When NbPt4Se8Te2 (P3m1) (at 2 GPa) is calculated with rVV10, the electronic DOS in a window of about ±0.4 eV centered on the Fermi energy is 0.396 states/eV per atom.